DFT results

r²SCAN on r²SCAN+rVV10 geometries predicts that the reaction Zr-O + H2O → Zr-OH + H-O of one molecule with one Zr-O bond in a-ZrO2 (single site chosen for a low-energy product: bond length 1.96 Å, Zr under attack with 6 O neighbors, departing O with 2 Zr neighbors and a bond angle of 146°) (remark: not checked against measurements; a learned potential made the glass; other bonds change too; the search is unsure in glasses with a metal) has a reactant complex energy with respect to the isolated molecule and the empty glass of -0.53 eV.

r²SCAN+rVV10 predicts that the ligand transfer F* + Sn(acac)2 → acac* + SnF(acac), which hands acac to a top In atom (originally bonded to 6 F) on InF3(01-12) slab (cell area 1.17 nm²) has a d_O-In (new bond, product) of 2.12 angstrom.

transition-state theory on r²SCAN+rVV10 gives one Xe atom in a-Si4O5N2 (bottleneck geometry for a single cell: centre to nearest atom of the empty glass 1.6 Å, ring composition 7 Si, 2 N and 5 O, shortest guest–glass separation Xe···O 2.56 Å) (remark: not checked against measurements; a learned potential made the glass; uncertain by an order of magnitude or more; a real film may be far more permeable) a decimal logarithm of the permeability P (mol m⁻¹ s⁻¹ Pa⁻¹) of that simulation cell in the dilute-gas limit at 25 °C of -106.8, a decimal logarithm of the permeability P (mol m⁻¹ s⁻¹ Pa⁻¹) of that simulation cell in the dilute-gas limit at 200 °C of -72.8, a decimal logarithm of the permeability P (mol m⁻¹ s⁻¹ Pa⁻¹) of that simulation cell in the dilute-gas limit at 400 °C of -55.5 and a decimal logarithm of the permeability P (mol m⁻¹ s⁻¹ Pa⁻¹) of that simulation cell in the dilute-gas limit at 900 °C of -38.0.

rev-vdW-DF2 predicts that CH3(ads) on W(110) (A = 1.14 nm²) (remark: at best metastable in rev-vdW-DF2; a forced packing, past saturation) has an average chemisorption or physisorption energy per adsorbate at 14.1 per nm², negative if bound of -1.31 eV.

B2GP-PLYP-D3(BJ)//ωB97X-D3(BJ) gives gaseous WI (name: tungsten monoiodide) (remark: not checked against measurements; includes a large, rough spin-orbit shift; probably a little low, as the bonds to iodine come out too short) an electron affinity (vertical) of 1.54 eV.

r²SCAN predicts that diffusion of the Cu_Al-V_Al complex in Al (aluminum) (path: the lowest for long-range travel) has an Em of 0.65 eV.

PBE0-D3(BJ) predicts that gaseous HfCl3(OtBu) has a dipole moment μ of 3.78 D, an energy of the highest occupied molecular orbital of -8.90 eV, a computed E_LUMO − E_HOMO of 7.72 eV, a ZPE of 339.1 kJ mol⁻¹, a standard absolute molar entropy, 298 K of 492 J/(mol K) and a harmonic wavenumber of the strongest infrared band of 1090 cm^-1.

B2GP-PLYP-D3(BJ)//ωB97X-D3(BJ) gives the F⁺ + As + 2e⁻ channel in the electron ionization of gas-phase AsF (remark: not checked against measurements) a reaction threshold energy from thermochemistry at 0 K of 21.54 eV.